We ran one-shot HSE06 on r²SCAN+rVV10 orbitals and geometries on a free-standing (011) film of 8 cation layers cut from polar orthorhombic (Pca21) ZrO2 (polar axis c, with 3 H2O taken up on each face and 1 × (H⁺ taken off on the positive face and H⁺ added on the negative face) per 38 Å² cell) (remark: not checked against measurements; the bare film is only metastable) and found that its H2O uptake energy per cell with respect to the clean slab (negative values favor uptake) is -7.740 eV.